Relaxed structures from a DFT study of these cases:
- bis(ethylbenzene)molybdenum adsorbed on a full inhibitor layer of butanethiol (bound by BuSH → C4H9S* + ½ H2; 6.1 per nm²) on bare W(110)
- the reaction Mo(PhEt)2 → C16H19Mo* + H* (by C-H scission; Mo(PhEt)2 = bis(ethylbenzene)molybdenum) at a full inhibitor layer of butanethiol (bound by BuSH → C4H9S* + ½ H2; 6.1 per nm²) on bare W(110)
- the reaction [C4H9S]* + Mo(PhEt)2 → [C4H9S]Mo(PhEt)* + PhEt (Mo(PhEt)2 = bis(ethylbenzene)molybdenum) at a full inhibitor layer of butanethiol (bound by BuSH → C4H9S* + ½ H2; 6.1 per nm²) on bare W(110)
- bis(ethylbenzene)molybdenum adsorbed on a full inhibitor layer of butanethiol (bound by BuSH → C4H9S* + ½ H2; 6.1 per nm²), less one molecule per cell, on bare W(110)
- the reaction Mo(PhEt)2 → C16H19Mo* + H* (by C-H scission; Mo(PhEt)2 = bis(ethylbenzene)molybdenum) at a full inhibitor layer of butanethiol (bound by BuSH → C4H9S* + ½ H2; 6.1 per nm²), less one molecule per cell, on bare W(110)
- the reaction [C4H9S]* + Mo(PhEt)2 → [C4H9S]Mo(PhEt)* + PhEt (Mo(PhEt)2 = bis(ethylbenzene)molybdenum) at a full inhibitor layer of butanethiol (bound by BuSH → C4H9S* + ½ H2; 6.1 per nm²), less one molecule per cell, on bare W(110)

They can include metastable forms and reference structures, such as a clean host or a free molecule. Learned potentials proposed many of the starting structures, and made any amorphous part.

A slab (C48H92MoS8W84), relaxed in r2SCAN+rVV10 with the first 42 atoms held:
233
Lattice="12.9382 0 0 -5.9863 11.47 0 0 0 32.5" pbc="T T F"
W 3.862 0.273 6
W 11.586 0.819 6
W 6.373 1.365 6
W 1.159 1.912 6
W 8.883 2.458 6
W 3.669 3.004 6
W -1.545 3.55 6
W 6.179 4.096 6
W 0.965 4.643 6
W 8.69 5.189 6
W 3.476 5.735 6
W -1.738 6.281 6
W 5.986 6.827 6
W 0.772 7.374 6
W 8.497 7.92 6
W 3.283 8.466 6
W -1.931 9.012 6
W 5.793 9.558 6
W 0.579 10.104 6
W -4.635 10.651 6
W 3.09 11.197 6
W 0 0 8.235
W 7.724 0.546 8.235
W 2.51 1.092 8.235
W 10.235 1.639 8.235
W 5.021 2.185 8.235
W -0.193 2.731 8.235
W 7.531 3.277 8.235
W 2.317 3.823 8.235
W 10.042 4.37 8.235
W 4.828 4.916 8.235
W -0.386 5.462 8.235
W 7.338 6.008 8.235
W 2.124 6.554 8.235
W -3.09 7.101 8.235
W 4.635 7.647 8.235
W -0.579 8.193 8.235
W 7.145 8.739 8.235
W 1.931 9.285 8.235
W -3.283 9.832 8.235
W 4.441 10.378 8.235
W -0.772 10.924 8.235
W 3.859 0.275 10.455
W 11.583 0.815 10.485
W 6.378 1.355 10.459
W 1.167 1.911 10.492
W 8.878 2.467 10.458
W 3.683 3.001 10.453
W -1.55 3.558 10.492
W 6.171 4.103 10.459
W 0.957 4.63 10.479
W 8.693 5.187 10.454
W 3.466 5.727 10.496
W -1.747 6.293 10.454
W 5.982 6.826 10.467
W 0.771 7.362 10.497
W 8.485 7.92 10.458
W 3.28 8.458 10.459
W -1.921 9.009 10.46
W 5.801 9.569 10.489
W 0.581 10.1 10.468
W -4.625 10.652 10.459
W 3.095 11.208 10.49
W 7.712 0.551 12.622
W 2.517 1.086 12.62
W 5.019 2.168 12.64
W -0.219 2.688 12.605
W 7.515 3.272 12.638
W 10.032 4.373 12.623
W 4.828 4.929 12.642
W 2.163 6.619 12.618
W -3.103 7.091 12.64
W -0.569 8.2 12.644
W 7.155 8.731 12.62
W -3.281 9.815 12.637
W 4.396 10.303 12.621
W 7.335 5.997 12.654
W 4.632 7.616 12.698
W 1.906 9.269 12.701
W -0.779 10.918 12.658
W 10.204 1.636 12.776
W 2.341 3.8 12.764
W -0.417 5.474 12.765
W 6.958 11.441 12.78
S 11.165 0.148 14.441
S 0.599 4.036 14.408
S 9.053 3.107 14.538
S 4.117 3.451 14.515
S -1.549 6.894 14.519
S 6.412 7.279 14.511
S 0.799 10.667 14.509
S -4.142 11.108 14.534
H 6.615 1.271 15.704
H 8.397 7.972 15.659
H 3.737 0.482 15.761
H 5.919 4.448 15.756
H 8.877 5.158 15.784
H -1.568 8.929 15.795
H 2.361 1.59 15.901
H 10.509 4.481 15.933
H 4.436 5.417 15.911
H 0.011 8.122 15.932
C 7.342 8.092 15.928
H 7.107 9.159 15.916
C 7.127 0.339 15.965
C 2.663 0.541 15.962
H 8.204 0.529 15.982
C 9.443 4.242 15.983
C 4.844 4.404 15.957
C -1.071 7.971 15.98
C 0.734 4.255 16.239
H 4.95 9.342 16.205
C 11.096 0.005 16.29
H 1.805 4.304 16.441
H 0.29 5.232 16.439
H 12.137 0.124 16.601
H 10.533 0.881 16.619
H 3.453 10.135 16.597
H 0.488 2.181 16.724
H -1.004 3.091 16.72
H 2.127 6.797 16.681
C 4.53 10.165 16.79
C 0.052 3.145 17.007
H 4.804 2.638 17.171
H 7.979 3.321 17.246
H 7.187 6.362 17.189
H -2.574 7.016 17.168
C 6.995 7.44 17.249
H -0.42 10.934 17.154
C 9.046 3.573 17.283
C 4.527 3.695 17.256
C -1.526 7.319 17.268
H -3.4 10.307 17.252
C 0.637 11.208 17.261
H -4.816 11.326 17.348
C -3.722 11.355 17.267
H 9.572 2.614 17.382
H 3.445 3.703 17.437
H -0.967 6.391 17.439
H 5.921 7.544 17.441
H 3.593 7.336 17.491
H 1.171 10.271 17.465
C 2.507 7.276 17.588
H 2.123 8.299 17.606
H -4.088 7.841 18.243
H 6.214 1.597 18.254
H 6.32 4.235 18.304
H -1.977 9.124 18.342
C 4.824 9.97 18.281
H 3.924 0.658 18.392
C 6.794 0.689 18.443
C 5.238 4.329 18.444
H 5.035 5.405 18.443
H 8.851 5.408 18.382
C 7.789 8.047 18.402
H 7.696 9.136 18.369
C 2.836 0.592 18.491
H 7.838 1.012 18.498
H 2.478 1.627 18.506
C 0.17 3.342 18.516
C 9.339 4.435 18.506
H 10.413 4.646 18.55
C -1.364 8.228 18.481
H -0.328 8.583 18.529
H 4.663 8.923 18.549
H 5.888 10.169 18.457
H 1.228 3.392 18.797
H -0.255 4.315 18.791
H 2.543 5.512 18.828
C 2.1 6.512 18.849
H 1.015 6.371 18.862
H 10.046 0.421 18.965
H -0.147 1.253 18.989
H 11.336 2.24 19.065
H 2.929 10.544 19.126
C 3.979 10.829 19.206
C -0.532 2.233 19.282
H -2.758 7.136 19.742
C 6.38 0.071 19.773
H 4.998 2.64 19.789
H 7.81 3.598 19.805
C 4.826 3.719 19.777
C 8.885 3.798 19.814
H 7.375 6.454 19.826
C -1.74 7.528 19.781
C 7.349 7.547 19.769
H -3.116 10.353 19.833
H -0.653 11.227 19.76
C -3.513 11.371 19.8
H -4.597 11.3 19.922
H 9.391 2.846 19.991
H 3.764 3.891 19.974
H -1.074 6.683 19.974
H 6.326 7.864 19.977
H 0.995 10.658 19.999
H 4.524 6.413 20.149
C 2.509 7.21 20.119
H 4.273 10.696 20.25
H -0.411 2.333 20.363
H 0.591 8.163 20.432
H 6.508 0.776 20.598
H 5.384 4.158 20.608
C 3.82 7.071 20.643
H 7.987 7.939 20.565
H -1.675 8.201 20.64
H 2.87 0.443 20.662
H 9.096 4.451 20.664
C 1.601 8.058 20.804
H -0.645 4.675 21.117
H 1.613 3.714 21.397
C 4.221 7.776 21.809
C 1.989 8.763 21.973
C -0.726 4.891 22.186
H 5.225 7.652 22.197
C 1.75 4.354 22.264
H -1.306 5.813 22.281
Mo 2.39 6.548 22.325
H 10.501 3.569 22.456
H 3.852 3.861 22.503
C 3.306 8.631 22.469
H 1.276 9.403 22.48
H -0.878 2.816 22.81
C 0.646 5.094 22.762
C -1.451 3.742 22.891
C 3.018 4.43 22.894
H 3.606 9.159 23.367
C 0.842 5.936 23.886
H -1.577 3.958 23.953
C 3.196 5.261 24.024
H 0.009 6.518 24.265
H 4.17 5.336 24.494
C 2.111 6.026 24.515
H 2.248 6.679 25.368

A slab (C32H72S8W84), relaxed in r2SCAN+rVV10 with the first 42 atoms held:
196
Lattice="12.9382 0 0 -5.9863 11.47 0 0 0 27.5" pbc="T T F"
W 3.862 0.273 6
W 11.586 0.819 6
W 6.373 1.365 6
W 1.159 1.912 6
W 8.883 2.458 6
W 3.669 3.004 6
W -1.545 3.55 6
W 6.179 4.096 6
W 0.965 4.643 6
W 8.69 5.189 6
W 3.476 5.735 6
W -1.738 6.281 6
W 5.986 6.827 6
W 0.772 7.374 6
W 8.497 7.92 6
W 3.283 8.466 6
W -1.931 9.012 6
W 5.793 9.558 6
W 0.579 10.104 6
W -4.635 10.651 6
W 3.09 11.197 6
W 0 0 8.235
W 7.724 0.546 8.235
W 2.51 1.092 8.235
W 10.235 1.639 8.235
W 5.021 2.185 8.235
W -0.193 2.731 8.235
W 7.531 3.277 8.235
W 2.317 3.823 8.235
W 10.042 4.37 8.235
W 4.828 4.916 8.235
W -0.386 5.462 8.235
W 7.338 6.008 8.235
W 2.124 6.554 8.235
W -3.09 7.101 8.235
W 4.635 7.647 8.235
W -0.579 8.193 8.235
W 7.145 8.739 8.235
W 1.931 9.285 8.235
W -3.283 9.832 8.235
W 4.441 10.378 8.235
W -0.772 10.924 8.235
W 8.873 2.475 10.446
W 3.86 0.273 10.457
W 11.582 0.825 10.474
W 6.374 1.357 10.458
W 1.156 1.895 10.489
W 3.666 3.004 10.474
W -1.531 3.564 10.49
W 6.165 4.097 10.461
W 0.949 4.628 10.471
W 8.697 5.182 10.459
W 3.465 5.74 10.481
W -1.743 6.286 10.48
W 5.982 6.827 10.466
W 0.769 7.362 10.492
W 8.485 7.917 10.459
W 3.277 8.468 10.455
W -1.924 9.002 10.461
W 5.801 9.57 10.494
W 0.583 10.097 10.471
W -4.625 10.647 10.461
W 3.093 11.197 10.475
W 7.73 0.557 12.617
W 2.525 1.085 12.633
W 10.24 1.636 12.624
W 4.832 4.914 12.641
W 7.327 5.995 12.635
W 2.145 6.582 12.607
W -0.561 8.181 12.645
W 7.145 8.72 12.631
W -3.274 9.806 12.625
W 4.417 10.319 12.644
W 5.032 2.166 12.652
W -0.175 2.739 12.684
W 7.537 3.258 12.662
W 2.337 3.803 12.661
W 10.023 4.363 12.673
W -3.104 7.088 12.658
W 4.618 7.631 12.683
W 1.921 9.272 12.692
W -0.771 10.912 12.657
W -0.38 5.435 12.788
W -5.968 11.457 12.775
S 11.145 0.321 14.41
S 3.995 3.475 14.473
S -1.549 6.953 14.541
S 6.31 7.229 14.471
S 0.8 10.705 14.502
S -4.209 11.069 14.502
S 8.909 3.413 14.681
S 0.302 4.021 14.72
H 6.429 1.28 15.682
H 11.361 2.952 15.847
H 7.705 5.231 15.762
H -1.642 9.029 15.768
H 3.485 0.597 15.859
H 1.991 1.563 15.907
H 4.186 5.428 15.878
H 8.133 7.769 15.919
H 6.984 9.12 15.856
C 6.999 0.39 15.969
C 2.399 0.552 15.986
H 8.055 0.663 16.022
C 4.553 4.405 15.998
H 5.645 4.409 15.955
C 8.577 4.642 16.045
C 7.073 8.037 15.978
C -1.155 8.076 15.997
H -0.071 8.22 15.987
C -0.907 3.766 16.114
H 9.439 5.311 16.099
H -1.493 4.685 16.169
H 3.606 10.164 16.211
C 10.905 0.383 16.254
H 10.176 1.19 16.383
H 11.864 0.706 16.663
H 5.219 9.803 16.779
C 4.423 10.546 16.834
H -0.516 10.865 17.099
H 2.928 3.732 17.224
C 4.023 3.736 17.249
H -2.726 7.269 17.219
C 6.41 7.535 17.244
H 5.351 7.818 17.246
H -3.669 10.266 17.218
C 0.51 11.224 17.248
H 0.429 2.586 17.32
H 4.334 2.685 17.255
H 7.432 3.315 17.289
C 8.384 3.858 17.333
H 6.422 6.441 17.254
C -1.646 7.453 17.288
H -5.091 11.284 17.334
C -3.996 11.313 17.262
H 9.162 3.086 17.397
C -0.15 3.515 17.404
H -1.173 6.472 17.423
H 1.113 10.337 17.478
H 0.585 4.316 17.556
H 5.82 1.534 18.249
C 3.944 10.702 18.28
H 3.127 11.429 18.297
H 3.658 0.53 18.426
C 6.533 0.722 18.429
H 7.177 9.166 18.41
H -1.846 9.289 18.39
C 2.566 0.51 18.507
H 7.515 1.203 18.477
H 2.25 1.558 18.536
H 11.124 2.65 18.454
C 4.513 4.421 18.521
H 5.609 4.431 18.519
H 4.202 5.472 18.509
H 8.129 7.709 18.518
C 7.097 8.078 18.493
C -1.355 8.316 18.511
C -1.07 3.437 18.617
C 8.441 4.708 18.597
H 9.375 5.28 18.602
H 7.64 5.449 18.579
H -0.281 8.525 18.558
H 3.512 9.75 18.607
H -1.638 4.37 18.695
H 11.463 0.615 18.974
H 5.817 10.396 19.332
C 5.02 11.138 19.266
C 6.234 0.046 19.76
H 4.338 2.7 19.831
H 2.919 3.745 19.829
C 4.012 3.743 19.788
H -2.887 7.476 19.802
C -1.81 7.665 19.81
C 6.377 7.705 19.781
H 5.347 8.071 19.77
H -3.505 10.237 19.8
H -0.732 11.031 19.751
C -3.834 11.28 19.795
H 0.261 2.258 19.863
H 9.129 3.124 19.91
C -0.32 3.183 19.916
H 7.379 3.344 19.909
C 8.335 3.875 19.867
H 6.333 6.62 19.912
H -4.921 11.28 19.909
H -1.31 6.704 19.961
H 0.993 10.744 19.977
H 0.378 3.997 20.128
H 4.608 11.271 20.269
H 6.246 0.763 20.584
H 2.58 0.301 20.671
H 4.382 4.245 20.685
H 6.874 8.128 20.657
H -1.59 8.295 20.674
H -1.002 3.1 20.765
H 8.411 4.495 20.763

A slab (C48H92MoS8W84), relaxed in r2SCAN+rVV10 with the first 42 atoms held:
233
Lattice="12.9382 0 0 -5.9863 11.47 0 0 0 32.5" pbc="T T F"
W 3.862 0.273 6
W 11.586 0.819 6
W 6.373 1.365 6
W 1.159 1.912 6
W 8.883 2.458 6
W 3.669 3.004 6
W -1.545 3.55 6
W 6.179 4.096 6
W 0.965 4.643 6
W 8.69 5.189 6
W 3.476 5.735 6
W -1.738 6.281 6
W 5.986 6.827 6
W 0.772 7.374 6
W 8.497 7.92 6
W 3.283 8.466 6
W -1.931 9.012 6
W 5.793 9.558 6
W 0.579 10.104 6
W -4.635 10.651 6
W 3.09 11.197 6
W 0 0 8.235
W 7.724 0.546 8.235
W 2.51 1.092 8.235
W 10.235 1.639 8.235
W 5.021 2.185 8.235
W -0.193 2.731 8.235
W 7.531 3.277 8.235
W 2.317 3.823 8.235
W 10.042 4.37 8.235
W 4.828 4.916 8.235
W -0.386 5.462 8.235
W 7.338 6.008 8.235
W 2.124 6.554 8.235
W -3.09 7.101 8.235
W 4.635 7.647 8.235
W -0.579 8.193 8.235
W 7.145 8.739 8.235
W 1.931 9.285 8.235
W -3.283 9.832 8.235
W 4.441 10.378 8.235
W -0.772 10.924 8.235
W 6.376 1.355 10.448
W 8.874 2.474 10.439
W 8.486 7.92 10.448
W -4.627 10.65 10.449
W 3.857 0.274 10.451
W 11.575 0.821 10.471
W 1.156 1.903 10.484
W 3.668 3.008 10.47
W -1.536 3.564 10.479
W 6.171 4.094 10.456
W 0.975 4.662 10.514
W 8.69 5.185 10.458
W 3.472 5.731 10.503
W -1.742 6.29 10.463
W 5.98 6.823 10.474
W 0.773 7.364 10.506
W 3.273 8.436 10.484
W -1.928 9.002 10.455
W 5.798 9.573 10.477
W 0.578 10.086 10.466
W 3.089 11.196 10.472
W 7.719 0.564 12.594
W 2.527 1.085 12.626
W 10.224 1.64 12.648
W 5.023 2.166 12.641
W -0.197 2.705 12.635
W 4.854 4.879 12.647
W -3.098 7.09 12.639
W -0.584 8.18 12.644
W 7.154 8.728 12.608
W -3.285 9.815 12.627
W 4.398 10.298 12.61
W -0.791 10.913 12.637
W 7.533 3.264 12.651
W 2.323 3.788 12.699
W 10.037 4.36 12.651
W -0.393 5.446 12.735
W 7.334 6.007 12.651
W 4.649 7.623 12.699
W 1.891 9.271 12.698
W -5.963 11.456 12.764
W 2.141 6.664 12.924
H 3.892 6.272 13.75
S 11.15 0.239 14.366
S 4.1 3.426 14.516
S 6.46 7.354 14.528
S 0.794 10.651 14.45
S -4.188 11.089 14.508
S 8.983 3.307 14.621
S 0.418 4.012 14.552
S -1.626 6.991 14.571
C 1.98 6.706 15.245
H 0.918 6.516 15.42
H 2.484 5.758 15.486
H 6.682 1.254 15.642
H -1.927 9.147 15.648
H 6.024 4.126 15.745
H 8.363 8.293 15.673
H 3.626 0.495 15.783
H 2.248 1.609 15.846
H -1.465 3.233 15.813
C 7.169 0.304 15.886
H 8.25 0.462 15.895
C 2.546 0.563 15.945
H 7.933 5.061 15.925
C 7.301 8.273 15.931
H 6.923 9.296 15.888
C 4.961 4.221 15.98
H 9.698 5.22 15.959
H 4.693 5.28 16.004
C -1.447 8.221 15.978
C -0.584 3.806 16.102
C 8.869 4.515 16.051
H 3.457 8.08 16.116
H -0.377 8.406 16.093
C 11.111 0.516 16.174
H 1.801 8.647 16.185
H 10.453 1.382 16.281
C 2.426 7.757 16.297
H 12.13 0.815 16.422
H -0.899 4.825 16.35
H 3.622 10.581 16.827
H 5.252 9.95 16.892
H 0.557 2.192 16.955
H 4.641 2.413 17.09
H -3.144 7.55 17.116
C 4.657 10.852 17.055
H -0.422 11.01 17.078
C 0.19 3.181 17.243
C -2.059 7.638 17.236
H -3.608 10.34 17.237
C 0.662 11.161 17.164
H 8.114 2.969 17.322
H 9.844 3.097 17.306
C 4.583 3.496 17.256
C 8.932 3.697 17.324
H 7.557 6.654 17.31
H 5.948 7.323 17.279
C 7.007 7.597 17.256
H 1.096 10.166 17.318
H -4.968 11.43 17.342
C -3.874 11.402 17.253
H -1.705 6.607 17.371
H 3.542 3.72 17.516
H 1.072 3.788 17.469
H 0.209 6.798 17.657
C 2.331 7.162 17.703
H 6.523 3.594 18.135
H 6.567 1.558 18.212
H 11.391 2.409 18.21
C 1.127 6.598 18.189
H 4.395 7.457 18.224
H 3.825 0.643 18.333
C 6.954 0.551 18.377
C 5.508 3.886 18.402
H -2.185 9.434 18.404
H 6.815 9.412 18.398
C 2.739 0.617 18.464
H 8.04 0.655 18.479
H 2.422 1.664 18.485
C -0.71 3.056 18.468
H 5.532 4.975 18.481
C 3.483 6.939 18.489
C -1.731 8.444 18.488
C 7.342 8.456 18.473
H -0.651 8.612 18.55
H -4.532 8.708 18.46
C 4.784 11.332 18.497
H 10.211 0.799 18.601
C 8.914 4.509 18.613
H 8.019 5.136 18.636
H 9.765 5.197 18.618
H 11.819 0.117 18.69
H -1.158 4.032 18.681
C 1.123 5.627 19.218
H 3.262 10.043 19.33
H 0.28 1.467 19.54
H 0.198 5.16 19.522
C 3.513 5.964 19.522
H 4.888 9.434 19.531
C 4.292 10.346 19.526
H -0.705 11.385 19.602
C 0.387 11.405 19.634
H 5.274 2.175 19.716
C -0.039 2.493 19.709
C 5.135 3.254 19.737
H -3.25 7.464 19.698
H 0.726 10.372 19.707
C 2.339 5.235 19.824
C -2.196 7.74 19.754
C 6.996 7.78 19.795
C -3.585 11.414 19.791
H 8.079 2.958 19.878
H 9.84 3.007 19.881
C 8.942 3.629 19.856
H -1.617 6.825 19.908
H 7.528 6.833 19.91
H 5.927 7.565 19.866
H -3.091 10.446 19.889
H -4.659 11.23 19.886
H 0.849 3.061 19.988
H 4.089 3.433 19.98
H 4.431 5.751 20.05
Mo 2.004 7.36 20.326
H 6.671 0.469 20.54
H 4.337 10.779 20.529
H 2.709 0.562 20.637
H -0.722 2.489 20.562
H 5.747 3.65 20.552
H 2.349 4.465 20.587
H -2.062 8.364 20.641
H 7.261 8.414 20.645
H 8.925 4.226 20.771
H 2.132 10.345 21.312
H -0.167 9.377 21.353
C 0.685 8.768 21.629
C 1.985 9.315 21.603
H 4.104 8.943 21.92
H -0.493 6.982 22.032
C 0.497 7.421 22.013
C 3.105 8.526 21.957
H 5.006 6.703 22.316
C 1.621 6.648 22.409
C 2.933 7.186 22.384
H 3.95 5.316 22.551
H 1.484 5.609 22.693
C 4.104 6.363 22.835
C 4.31 6.458 24.348
H 4.487 7.492 24.649
H 5.163 5.858 24.668
H 3.426 6.105 24.882

A slab (C48H92MoS8W84), relaxed in r2SCAN+rVV10 with the first 42 atoms held:
233
Lattice="12.9382 0 0 -5.9863 11.47 0 0 0 32.5" pbc="T T F"
W 3.862 0.273 6
W 11.586 0.819 6
W 6.373 1.365 6
W 1.159 1.912 6
W 8.883 2.458 6
W 3.669 3.004 6
W -1.545 3.55 6
W 6.179 4.096 6
W 0.965 4.643 6
W 8.69 5.189 6
W 3.476 5.735 6
W -1.738 6.281 6
W 5.986 6.827 6
W 0.772 7.374 6
W 8.497 7.92 6
W 3.283 8.466 6
W -1.931 9.012 6
W 5.793 9.558 6
W 0.579 10.104 6
W -4.635 10.651 6
W 3.09 11.197 6
W 0 0 8.235
W 7.724 0.546 8.235
W 2.51 1.092 8.235
W 10.235 1.639 8.235
W 5.021 2.185 8.235
W -0.193 2.731 8.235
W 7.531 3.277 8.235
W 2.317 3.823 8.235
W 10.042 4.37 8.235
W 4.828 4.916 8.235
W -0.386 5.462 8.235
W 7.338 6.008 8.235
W 2.124 6.554 8.235
W -3.09 7.101 8.235
W 4.635 7.647 8.235
W -0.579 8.193 8.235
W 7.145 8.739 8.235
W 1.931 9.285 8.235
W -3.283 9.832 8.235
W 4.441 10.378 8.235
W -0.772 10.924 8.235
W 6.377 1.352 10.45
W 8.87 2.477 10.43
W 8.486 7.92 10.447
W -4.624 10.648 10.447
W 3.861 0.272 10.458
W 11.577 0.823 10.462
W 1.155 1.899 10.487
W 3.667 3.007 10.473
W -1.528 3.567 10.48
W 6.169 4.094 10.454
W 0.972 4.659 10.518
W 8.692 5.186 10.454
W 3.472 5.734 10.501
W -1.74 6.289 10.467
W 5.979 6.822 10.475
W 0.771 7.361 10.511
W 3.271 8.436 10.485
W -1.927 9.001 10.456
W 5.796 9.574 10.477
W 0.577 10.084 10.473
W 3.086 11.19 10.472
W 7.718 0.564 12.59
W 2.535 1.081 12.637
W 10.224 1.651 12.599
W 5.028 2.167 12.644
W 7.534 3.267 12.641
W 7.329 6.009 12.645
W -3.101 7.092 12.638
W -0.583 8.181 12.648
W 7.15 8.724 12.609
W -3.279 9.813 12.621
W 4.4 10.308 12.618
W -0.204 2.708 12.667
W 2.323 3.781 12.668
W 10.036 4.368 12.654
W 4.852 4.875 12.654
W 4.641 7.63 12.694
W 1.89 9.267 12.712
W -0.787 10.912 12.654
W -5.953 11.45 12.748
W -0.39 5.439 12.762
W 2.139 6.66 12.925
H 3.891 6.27 13.744
S 11.168 0.311 14.328
S 4.093 3.428 14.511
S 6.445 7.339 14.507
S 0.799 10.604 14.496
S -4.227 11.072 14.487
S 8.95 3.403 14.631
S 0.379 4.001 14.621
S -1.624 6.989 14.563
H 8.51 0.644 15.305
C 2.007 6.683 15.256
H 6.891 1.349 15.454
H 2.482 5.713 15.468
H 0.942 6.527 15.456
C 7.492 0.455 15.646
H -1.981 9.091 15.702
H 7.803 5.183 15.834
H 7.306 9.208 15.81
H 3.456 0.481 15.915
H 2.057 1.578 15.871
H -1.577 3.307 15.864
H 5.97 3.824 15.92
H 8.353 7.78 15.864
C 2.366 0.536 15.988
C 8.726 4.629 16.017
H 9.567 5.324 15.974
C 7.322 8.127 15.958
C -1.455 8.18 16.006
C 11.136 0.678 16.111
C -0.701 3.898 16.132
C 4.915 4.064 16.078
H 4.795 5.15 16.103
H 3.556 7.982 16.116
H -0.391 8.409 16.101
H 10.313 1.391 16.221
H 12.073 1.204 16.29
H -1.024 4.93 16.292
C 2.518 7.695 16.319
H 1.92 8.61 16.251
H 4.097 10.395 16.798
H 5.845 10.301 16.957
C 4.99 10.977 17.045
C 7.447 0.043 17.096
H 4.107 2.335 17.057
H -3.088 7.353 17.127
H -0.501 10.637 17.141
H 0.421 2.361 17.16
H 6.519 6.617 17.246
C 6.643 7.707 17.242
H 5.637 8.135 17.241
H -3.918 10.284 17.221
H 7.843 3.153 17.286
H 9.581 3.18 17.332
C 0.037 3.37 17.347
C 4.335 3.376 17.302
C 8.702 3.83 17.304
C -2.024 7.559 17.268
H 1.979 10.561 17.253
H -5.244 11.427 17.277
C -4.151 11.355 17.251
H -1.564 6.579 17.44
H 5.514 0.89 17.458
H 0.913 3.995 17.545
H 3.383 3.845 17.574
H 8.009 0.795 17.669
C 2.421 7.087 17.718
C 0.056 11.424 17.662
H 0.271 7.076 17.782
H 4.536 6.98 18.093
H 6.203 2.859 18.205
H 11.174 2.741 18.314
C 1.166 6.732 18.274
C 10.899 0.091 18.45
H 3.513 0.446 18.444
C 3.562 6.679 18.441
H 8.417 7.822 18.434
H -2.392 9.361 18.378
C 2.424 0.503 18.513
H 10.013 0.733 18.512
H 2.181 1.57 18.545
C 5.302 3.412 18.483
H 7.791 5.333 18.521
C 7.378 8.147 18.501
C -1.81 8.442 18.494
H -0.764 8.753 18.529
H 7.411 9.239 18.53
H 11.757 0.751 18.58
C -0.892 3.348 18.559
H 5.628 4.444 18.647
C 8.67 4.685 18.56
H 9.537 5.353 18.561
H -1.283 4.357 18.722
C 0.12 11.135 19.148
C 1.059 5.798 19.335
H 0.702 10.225 19.305
H 4.117 9.793 19.408
C 3.484 5.786 19.539
H 5.848 10.033 19.646
C 4.892 10.548 19.566
H -0.864 10.988 19.599
H 6.605 0.479 19.683
H 4.639 1.738 19.69
H 0 1.757 19.737
H 0.089 5.476 19.685
C -0.268 2.809 19.838
C 4.744 2.818 19.771
C 8.652 3.862 19.841
H 6.832 6.524 19.843
C 6.761 7.614 19.789
C -2.148 7.763 19.816
H -3.698 10.256 19.841
C -4.023 11.298 19.798
H 7.78 3.204 19.873
H 9.541 3.232 19.914
C 2.227 5.269 19.931
H -3.184 7.422 19.859
H 5.704 7.874 19.87
H -5.113 11.299 19.883
H 3.759 3.222 20.002
H 4.383 5.466 20.047
H -1.504 6.894 19.974
H 0.645 3.339 20.097
Mo 2.214 7.452 20.275
H 4.704 11.04 20.523
H 5.402 3.021 20.619
H 2.364 0.34 20.677
H -0.96 2.89 20.681
H 8.621 4.499 20.728
H 2.158 4.556 20.744
H 7.274 8.019 20.666
H -1.988 8.442 20.656
H 2.398 10.511 20.902
H 0.101 9.562 21.194
C 2.268 9.523 21.325
C 0.97 8.989 21.487
H 4.397 9.174 21.622
C 3.399 8.771 21.737
C 0.803 7.697 22.028
H -0.187 7.27 22.131
H 5.309 6.953 22.166
C 3.25 7.483 22.299
C 1.941 6.952 22.434
H 4.25 5.631 22.636
H 1.814 5.949 22.83
C 4.439 6.7 22.779
C 4.741 6.976 24.252
H 4.955 8.035 24.411
H 5.604 6.4 24.591
H 3.888 6.712 24.88
